Relaxed structures from a DFT study of interstitial He at the prismatic ⟨a⟩ edge dislocation in Co (P63/mmc)

They can include metastable forms and reference structures, such as a clean host or a free molecule. Learned potentials proposed many of the starting structures, and made any amorphous part.

The defect in the dipole's cell (Co648He, net moment 1072.3 μB), relaxed in RPBE with the first 412 atoms held:
649
Lattice="34.2018 0 0 1.196 26.1624 0 0 0 8.156" pbc="T T T"
Co 15.282 1.448 0.001
Co 33.582 1.363 0.001
Co 2.027 1.491 0.001
Co 4.681 1.609 0.001
Co 12.645 1.569 0.001
Co 7.336 1.68 0.001
Co 10.004 1.654 0.001
Co 32.184 3.433 0.001
Co 0.604 3.548 0.001
Co 16.681 3.523 0.001
Co 14.055 3.643 0.001
Co 3.256 3.677 0.001
Co 5.948 3.788 0.001
Co 8.689 3.794 0.001
Co 11.393 3.764 0.001
Co 20.625 5.539 0.001
Co 23.17 5.476 0.001
Co 25.712 5.454 0
Co 28.258 5.478 0
Co 30.814 5.542 0
Co 18.069 5.632 0.001
Co 33.387 5.639 0
Co 15.489 5.74 0.001
Co 1.791 5.756 0
Co 4.462 5.893 0
Co 12.86 5.859 0.001
Co 7.307 5.96 0.001
Co 10.089 5.976 0.001
Co 24.451 7.643 0
Co 26.961 7.641 0
Co 21.945 7.691 0.001
Co 29.471 7.686 0
Co 19.448 7.778 0.001
Co 31.973 7.774 0
Co 16.964 7.889 0.001
Co 34.456 7.896 0.001
Co 14.511 8.026 0.001
Co 2.693 8.055 0.001
Co 12.108 8.194 0.001
Co 5.075 8.252 0.001
Co 7.418 8.374 0.002
Co 9.756 8.363 0.001
Co 25.699 9.824 0
Co 28.177 9.848 0
Co 20.755 9.941 0.001
Co 23.222 9.857 0
Co 30.647 9.928 0
Co 33.101 10.05 0.001
Co 18.301 10.056 0.001
Co 1.332 10.203 0.001
Co 15.864 10.191 0.001
Co 13.442 10.341 0.001
Co 3.75 10.373 0.001
Co 6.172 10.517 0.001
Co 11.025 10.488 0.001
Co 8.597 10.565 0.001
Co 19.579 12.227 0.001
Co 31.811 12.207 0.001
Co 17.148 12.363 0.001
Co 34.24 12.359 0.001
Co 2.466 12.515 0.001
Co 14.72 12.501 0.001
Co 4.905 12.645 0.001
Co 12.286 12.629 0.001
Co 7.365 12.718 0.001
Co 9.833 12.71 0.001
Co 1.202 14.665 0.001
Co 15.973 14.668 0.001
Co 3.648 14.791 0.001
Co 13.531 14.785 0.001
Co 6.114 14.875 0.001
Co 8.594 14.902 0.001
Co 11.071 14.87 0.001
Co 2.369 16.935 0.001
Co 14.794 16.94 0.001
Co 4.845 17.024 0.001
Co 12.322 17.026 0.001
Co 7.337 17.072 0.001
Co 9.833 17.072 0.001
Co 3.535 19.158 0.001
Co 6.054 19.223 0.001
Co 8.577 19.248 0.001
Co 11.097 19.229 0.001
Co 13.61 19.169 0.001
Co 2.163 21.256 0.001
Co 4.732 21.344 0.001
Co 14.95 21.284 0.001
Co 7.291 21.399 0.001
Co 9.845 21.406 0.001
Co 12.396 21.365 0.001
Co 3.377 23.429 0.001
Co 5.975 23.517 0.001
Co 11.141 23.542 0.001
Co 13.726 23.47 0.001
Co 8.561 23.56 0.001
Co 1.986 25.481 0.001
Co 15.089 25.548 0.001
Co 4.62 25.599 0.001
Co 12.473 25.646 0.001
Co 7.243 25.683 0.001
Co 9.857 25.705 0.001
Co 0.731 0.806 2.04
Co 3.376 0.924 2.04
Co 13.939 0.867 2.04
Co 6.025 1.021 2.04
Co 8.662 1.047 2.04
Co 11.309 0.97 2.04
Co 30.901 2.732 2.04
Co 17.96 2.802 2.04
Co 33.513 2.845 2.04
Co 15.352 2.922 2.04
Co 1.942 2.969 2.04
Co 12.724 3.042 2.04
Co 4.597 3.087 2.04
Co 10.064 3.137 2.04
Co 7.308 3.195 2.04
Co 21.884 4.802 2.04
Co 26.988 4.764 2.04
Co 29.547 4.817 2.04
Co 19.329 4.884 2.04
Co 32.116 4.905 2.04
Co 0.498 5.011 2.04
Co 16.766 4.986 2.04
Co 3.113 5.12 2.04
Co 14.178 5.092 2.04
Co 5.794 5.2 2.04
Co 8.76 5.176 2.04
Co 11.54 5.184 2.04
Co 23.183 6.936 2.039
Co 25.704 6.915 2.039
Co 28.227 6.94 2.039
Co 20.671 6.998 2.04
Co 30.746 7.003 2.039
Co 18.172 7.089 2.04
Co 33.251 7.098 2.04
Co 1.523 7.213 2.04
Co 15.695 7.195 2.04
Co 3.937 7.349 2.04
Co 13.263 7.314 2.04
Co 10.896 7.438 2.04
Co 6.281 7.463 2.041
Co 8.582 7.479 2.041
Co 21.96 9.141 2.04
Co 24.448 9.093 2.039
Co 26.944 9.091 2.039
Co 29.437 9.137 2.039
Co 19.489 9.227 2.04
Co 31.914 9.225 2.04
Co 17.037 9.339 2.04
Co 34.367 9.346 2.04
Co 2.593 9.495 2.04
Co 14.605 9.47 2.04
Co 12.192 9.616 2.04
Co 5.001 9.655 2.04
Co 9.791 9.741 2.04
Co 7.399 9.761 2.041
Co 23.212 11.297 2.04
Co 28.169 11.288 2.039
Co 20.752 11.383 2.04
Co 30.635 11.369 2.039
Co 18.31 11.501 2.04
Co 33.081 11.494 2.04
Co 1.31 11.644 2.04
Co 15.879 11.634 2.04
Co 3.734 11.798 2.04
Co 13.454 11.774 2.04
Co 6.161 11.919 2.04
Co 11.028 11.897 2.04
Co 8.596 11.958 2.04
Co 17.136 13.806 2.04
Co 34.246 13.8 2.04
Co 14.705 13.942 2.04
Co 2.472 13.952 2.04
Co 4.911 14.076 2.04
Co 7.362 14.142 2.04
Co 9.819 14.136 2.04
Co 12.267 14.062 2.04
Co 1.183 16.109 2.04
Co 15.982 16.112 2.04
Co 3.635 16.233 2.04
Co 13.528 16.227 2.04
Co 6.105 16.314 2.04
Co 8.584 16.34 2.04
Co 11.061 16.309 2.04
Co 2.308 18.386 2.04
Co 14.834 18.39 2.04
Co 4.811 18.475 2.04
Co 7.321 18.523 2.04
Co 9.83 18.522 2.04
Co 12.336 18.475 2.04
Co 3.465 20.619 2.04
Co 13.654 20.628 2.04
Co 6.022 20.685 2.04
Co 8.568 20.71 2.04
Co 11.11 20.689 2.04
Co 2.094 22.727 2.04
Co 4.695 22.818 2.04
Co 12.416 22.836 2.04
Co 14.999 22.752 2.04
Co 7.276 22.873 2.04
Co 9.846 22.879 2.04
Co 3.33 24.912 2.04
Co 5.953 25.005 2.04
Co 8.555 25.049 2.04
Co 11.148 25.03 2.04
Co 13.756 24.95 2.04
Co 15.282 1.448 4.079
Co 33.582 1.363 4.079
Co 2.027 1.491 4.079
Co 4.681 1.609 4.079
Co 12.645 1.569 4.079
Co 7.336 1.68 4.079
Co 10.004 1.654 4.079
Co 32.184 3.433 4.079
Co 0.604 3.548 4.078
Co 16.681 3.523 4.079
Co 14.055 3.643 4.079
Co 3.256 3.677 4.079
Co 5.948 3.788 4.079
Co 8.689 3.794 4.079
Co 11.393 3.764 4.079
Co 20.625 5.539 4.079
Co 23.17 5.476 4.079
Co 25.712 5.454 4.078
Co 28.258 5.478 4.078
Co 30.814 5.542 4.078
Co 18.069 5.632 4.079
Co 33.387 5.639 4.078
Co 15.489 5.74 4.079
Co 1.791 5.756 4.078
Co 4.462 5.893 4.078
Co 12.86 5.859 4.079
Co 7.307 5.96 4.079
Co 10.089 5.976 4.079
Co 24.451 7.643 4.078
Co 26.961 7.641 4.078
Co 21.945 7.691 4.079
Co 29.471 7.686 4.078
Co 19.448 7.778 4.079
Co 31.973 7.774 4.078
Co 16.964 7.889 4.079
Co 34.456 7.897 4.079
Co 14.511 8.026 4.079
Co 2.693 8.055 4.079
Co 12.108 8.194 4.079
Co 5.075 8.252 4.079
Co 7.418 8.374 4.08
Co 9.756 8.363 4.079
Co 25.699 9.824 4.078
Co 28.177 9.848 4.078
Co 20.755 9.941 4.079
Co 23.222 9.857 4.078
Co 30.647 9.928 4.078
Co 33.101 10.05 4.079
Co 18.301 10.056 4.079
Co 1.332 10.203 4.079
Co 15.864 10.191 4.079
Co 13.442 10.341 4.079
Co 3.75 10.373 4.079
Co 6.172 10.517 4.079
Co 11.025 10.488 4.079
Co 8.597 10.565 4.079
Co 19.579 12.227 4.079
Co 31.811 12.207 4.079
Co 17.148 12.363 4.079
Co 34.24 12.359 4.079
Co 2.466 12.515 4.079
Co 14.72 12.501 4.079
Co 4.905 12.645 4.079
Co 12.286 12.629 4.079
Co 7.365 12.718 4.079
Co 9.833 12.71 4.079
Co 1.202 14.665 4.079
Co 15.973 14.668 4.079
Co 3.648 14.791 4.079
Co 13.531 14.785 4.079
Co 6.114 14.875 4.079
Co 8.594 14.902 4.079
Co 11.071 14.87 4.079
Co 2.369 16.935 4.079
Co 14.794 16.94 4.079
Co 4.845 17.024 4.079
Co 12.322 17.026 4.079
Co 7.337 17.072 4.079
Co 9.833 17.072 4.079
Co 3.535 19.158 4.079
Co 6.054 19.223 4.079
Co 8.577 19.248 4.079
Co 11.097 19.229 4.079
Co 13.61 19.169 4.079
Co 2.163 21.256 4.079
Co 4.732 21.344 4.079
Co 14.95 21.284 4.079
Co 7.291 21.399 4.079
Co 9.845 21.406 4.079
Co 12.396 21.365 4.079
Co 3.377 23.429 4.079
Co 5.975 23.517 4.079
Co 11.141 23.542 4.079
Co 13.726 23.47 4.079
Co 8.561 23.56 4.079
Co 1.986 25.481 4.079
Co 15.089 25.548 4.079
Co 4.62 25.599 4.079
Co 12.473 25.646 4.079
Co 7.243 25.683 4.079
Co 9.857 25.705 4.079
Co 0.731 0.806 6.118
Co 3.376 0.924 6.118
Co 13.939 0.867 6.118
Co 6.025 1.021 6.118
Co 8.662 1.047 6.118
Co 11.309 0.97 6.118
Co 30.901 2.732 6.118
Co 17.96 2.802 6.118
Co 33.513 2.845 6.118
Co 15.352 2.922 6.118
Co 1.942 2.969 6.118
Co 12.724 3.042 6.118
Co 4.597 3.087 6.118
Co 10.064 3.137 6.118
Co 7.308 3.195 6.118
Co 21.884 4.802 6.118
Co 26.988 4.764 6.118
Co 29.547 4.817 6.118
Co 19.329 4.884 6.118
Co 32.116 4.905 6.118
Co 0.498 5.011 6.118
Co 16.766 4.986 6.118
Co 3.113 5.12 6.118
Co 14.178 5.092 6.118
Co 5.794 5.2 6.118
Co 8.76 5.176 6.118
Co 11.54 5.184 6.118
Co 23.183 6.936 6.117
Co 25.704 6.915 6.117
Co 28.227 6.94 6.117
Co 20.671 6.998 6.118
Co 30.746 7.003 6.117
Co 18.172 7.089 6.118
Co 33.251 7.098 6.118
Co 1.523 7.213 6.118
Co 15.695 7.195 6.118
Co 3.937 7.349 6.118
Co 13.263 7.314 6.118
Co 10.896 7.438 6.118
Co 6.281 7.463 6.119
Co 8.582 7.479 6.119
Co 21.96 9.141 6.118
Co 24.448 9.093 6.117
Co 26.944 9.091 6.117
Co 29.437 9.137 6.117
Co 19.489 9.227 6.118
Co 31.914 9.225 6.118
Co 17.037 9.339 6.118
Co 34.367 9.346 6.118
Co 2.593 9.495 6.118
Co 14.605 9.47 6.118
Co 12.192 9.616 6.118
Co 5.001 9.655 6.118
Co 9.791 9.741 6.118
Co 7.399 9.761 6.119
Co 23.212 11.297 6.118
Co 28.169 11.288 6.117
Co 20.752 11.383 6.118
Co 30.635 11.369 6.117
Co 18.31 11.501 6.118
Co 33.081 11.494 6.118
Co 1.31 11.644 6.118
Co 15.879 11.634 6.118
Co 3.734 11.798 6.118
Co 13.454 11.774 6.118
Co 6.161 11.919 6.118
Co 11.028 11.897 6.118
Co 8.596 11.958 6.118
Co 17.136 13.806 6.118
Co 34.246 13.8 6.118
Co 14.705 13.942 6.118
Co 2.472 13.952 6.118
Co 4.911 14.076 6.118
Co 7.362 14.142 6.118
Co 9.819 14.136 6.118
Co 12.267 14.062 6.118
Co 1.183 16.109 6.118
Co 15.982 16.112 6.118
Co 3.635 16.233 6.118
Co 13.528 16.227 6.118
Co 6.105 16.314 6.118
Co 8.584 16.34 6.118
Co 11.061 16.309 6.118
Co 2.308 18.386 6.118
Co 14.834 18.39 6.118
Co 4.811 18.475 6.118
Co 7.321 18.523 6.118
Co 9.83 18.522 6.118
Co 12.336 18.475 6.118
Co 3.465 20.619 6.118
Co 13.654 20.628 6.118
Co 6.022 20.685 6.118
Co 8.568 20.71 6.118
Co 11.11 20.689 6.118
Co 2.094 22.727 6.118
Co 4.695 22.818 6.118
Co 12.416 22.836 6.118
Co 14.999 22.752 6.118
Co 7.276 22.873 6.118
Co 9.846 22.879 6.118
Co 3.33 24.912 6.118
Co 5.953 25.005 6.118
Co 8.555 25.049 6.118
Co 11.148 25.03 6.118
Co 13.756 24.95 6.118
Co 25.716 1.089 -0.001
Co 30.954 1.262 0.001
Co 26.996 3.285 0
Co 29.578 3.343 0
Co 19.281 3.416 0
Co 26.92 12.024 0.004
Co 29.37 12.087 0.007
Co 25.688 14.22 0.004
Co 28.117 14.25 0.024
Co 30.548 14.351 0.022
Co 32.972 14.508 0.009
Co 26.883 16.445 0.028
Co 31.694 16.655 0.028
Co 34.12 16.804 0.01
Co 30.369 18.795 0.034
Co 32.788 18.938 0.018
Co 1.043 19.058 0.008
Co 31.296 21.041 0.044
Co 33.835 21.16 0.016
Co 32.381 23.219 0.011
Co 34.983 23.33 0.006
Co 30.931 25.267 0.002
Co 33.564 25.373 0.004
Co 29.288 16.49 0.054
Co 25.677 18.636 0.06
Co 28.773 21.001 0.188
Co 28.027 18.673 0.276
Co 23.676 20.041 1.812
Co 25.591 22.494 1.911
Co 24.417 0.44 2.034
Co 21.791 0.523 2.03
Co 27.043 0.474 2.038
Co 19.18 0.629 2.034
Co 29.665 0.574 2.041
Co 32.295 0.688 2.04
Co 16.561 0.75 2.037
Co 23.139 2.613 2.036
Co 25.716 2.592 2.038
Co 28.3 2.644 2.04
Co 20.552 2.702 2.037
Co 24.435 4.753 2.039
Co 25.688 11.264 2.04
Co 26.912 13.448 2.049
Co 21.996 13.534 2.029
Co 24.448 13.458 2.035
Co 31.817 13.637 2.049
Co 19.56 13.661 2.032
Co 25.678 15.607 2.044
Co 23.244 15.678 2.015
Co 20.824 15.817 2.012
Co 18.407 15.967 2.028
Co 24.495 17.801 1.997
Co 22.127 17.962 1.978
Co 19.728 18.129 2.012
Co 17.292 18.267 2.029
Co 21.237 20.289 1.995
Co 18.708 20.416 2.019
Co 16.184 20.531 2.034
Co 35.122 20.511 2.045
Co 22.831 22.383 2.011
Co 20.168 22.529 2.022
Co 17.571 22.648 2.031
Co 33.696 22.614 2.046
Co 24.228 24.515 2.026
Co 26.968 24.487 2.044
Co 21.601 24.599 2.027
Co 29.635 24.566 2.039
Co 18.976 24.73 2.031
Co 32.27 24.68 2.043
Co 16.363 24.849 2.037
Co 34.902 24.803 2.041
Co 29.37 13.517 2.056
Co 28.1 15.655 2.073
Co 30.539 15.77 2.074
Co 32.956 15.946 2.054
Co 26.841 17.809 2.118
Co 29.245 17.865 2.148
Co 31.616 18.092 2.067
Co 34.045 18.249 2.051
Co 29.97 20.199 2.099
Co 32.566 20.381 2.055
Co 28.404 22.409 2.081
Co 31.064 22.484 2.054
Co 27.129 20.281 2.413
Co 24.829 20.958 3.55
Co 22.078 16.545 4.031
Co 23.344 18.722 4.005
Co 25.651 18.662 4.038
Co 20.966 18.844 4.031
Co 26.926 22.837 4.027
Co 23.131 1.125 4.076
Co 25.721 1.093 4.074
Co 28.317 1.146 4.079
Co 20.509 1.236 4.074
Co 17.896 1.339 4.076
Co 30.952 1.259 4.08
Co 21.868 3.329 4.078
Co 24.435 3.278 4.077
Co 26.997 3.284 4.078
Co 29.578 3.341 4.079
Co 19.278 3.422 4.078
Co 24.464 12.031 4.077
Co 26.92 12.022 4.083
Co 22.016 12.103 4.074
Co 29.37 12.085 4.085
Co 25.685 14.21 4.082
Co 28.117 14.246 4.102
Co 23.252 14.267 4.064
Co 30.549 14.349 4.1
Co 20.827 14.387 4.062
Co 18.403 14.528 4.072
Co 32.973 14.507 4.086
Co 24.478 16.425 4.057
Co 26.876 16.417 4.129
Co 29.286 16.482 4.142
Co 19.667 16.689 4.059
Co 31.694 16.652 4.101
Co 17.24 16.822 4.071
Co 34.121 16.803 4.087
Co 28.017 18.652 4.147
Co 30.382 18.787 4.14
Co 32.794 18.937 4.1
Co 18.55 18.967 4.06
Co 1.045 19.057 4.083
Co 16.095 19.077 4.074
Co 28.812 20.94 4.128
Co 22.476 20.983 4.051
Co 31.317 21.047 4.08
Co 19.985 21.084 4.055
Co 17.47 21.191 4.069
Co 33.84 21.159 4.082
Co 24.098 23.099 4.085
Co 29.757 23.108 4.103
Co 21.472 23.17 4.052
Co 32.386 23.222 4.082
Co 18.882 23.271 4.068
Co 34.984 23.331 4.08
Co 16.303 23.378 4.075
Co 25.615 25.075 4.072
Co 28.249 25.092 4.073
Co 22.922 25.229 4.071
Co 20.302 25.33 4.071
Co 30.929 25.257 4.081
Co 17.694 25.441 4.074
Co 33.565 25.375 4.08
Co 26.557 20.612 4.993
Co 23.962 20.218 5.925
Co 22.129 17.958 6.036
Co 24.425 0.435 6.115
Co 21.788 0.528 6.117
Co 27.032 0.456 6.112
Co 19.177 0.632 6.114
Co 29.66 0.57 6.117
Co 32.297 0.69 6.119
Co 16.561 0.75 6.116
Co 23.141 2.612 6.117
Co 25.718 2.589 6.116
Co 28.297 2.64 6.116
Co 20.552 2.704 6.117
Co 24.436 4.752 6.117
Co 25.689 11.266 6.119
Co 21.997 13.538 6.106
Co 24.451 13.463 6.114
Co 26.913 13.451 6.127
Co 29.369 13.518 6.133
Co 31.817 13.637 6.128
Co 19.561 13.661 6.11
Co 25.679 15.618 6.124
Co 23.248 15.688 6.095
Co 20.828 15.818 6.09
Co 32.96 15.942 6.131
Co 18.409 15.969 6.106
Co 24.516 17.836 6.081
Co 19.735 18.131 6.091
Co 34.061 18.244 6.129
Co 17.296 18.268 6.107
Co 30.225 20.248 6.136
Co 21.289 20.276 6.077
Co 18.726 20.415 6.1
Co 32.654 20.386 6.136
Co 0.94 20.513 6.123
Co 16.187 20.53 6.112
Co 28.364 22.343 6.134
Co 22.787 22.419 6.082
Co 25.479 22.43 6.068
Co 20.171 22.527 6.098
Co 31.108 22.507 6.127
Co 17.574 22.647 6.109
Co 33.712 22.623 6.124
Co 26.953 24.438 6.093
Co 24.224 24.538 6.119
Co 21.59 24.612 6.108
Co 29.62 24.55 6.124
Co 18.974 24.73 6.111
Co 32.278 24.691 6.122
Co 16.363 24.848 6.115
Co 34.907 24.807 6.119
Co 28.101 15.669 6.156
Co 30.545 15.769 6.154
Co 26.835 17.871 6.154
Co 29.246 17.878 6.19
Co 31.639 18.083 6.151
Co 28.007 19.918 6.477
Co 23.332 18.686 8.001
He 25.74 20.651 8.04
Co 23.254 14.267 8.14
Co 20.827 14.383 8.141
Co 24.483 16.435 8.128
Co 22.076 16.534 8.117
Co 19.666 16.687 8.135
Co 17.24 16.822 8.149
Co 20.976 18.834 8.125
Co 18.555 18.967 8.137
Co 22.548 20.961 8.059
Co 20.011 21.076 8.125
Co 17.476 21.19 8.144
Co 24.153 22.948 8.124
Co 27.052 22.949 8.133
Co 21.487 23.141 8.147
Co 29.77 23.123 8.143
Co 18.89 23.263 8.145
Co 25.615 25.044 8.149
Co 20.316 25.316 8.149
Co 23.134 1.11 8.152
Co 20.517 1.217 8.154
Co 28.322 1.157 8.154
Co 17.9 1.333 8.155
Co 21.868 3.324 8.155
Co 24.433 3.276 8.155
Co 24.466 12.033 8.154
Co 22.017 12.103 8.151
Co 18.403 14.527 8.15
Co 16.096 19.077 8.151
Co 16.305 23.376 8.152
Co 28.256 25.123 8.15
Co 22.957 25.17 8.151
Co 17.697 25.437 8.153
